trigonal SrAl$_{2}$H$_{2}$ [P$\bar{3}$m1, No. 164], at the r2SCAN equilibrium geometry by DFT-PBEsol → v$_{F}$ (Fermi-surface average) 5.84 ×10⁵ m/s
SrGaSn [P63/mmc], r2SCAN structure by DFT (r2SCAN) → v$_{F}$ (Fermi-surface average) 5.29 ×10⁵ m/s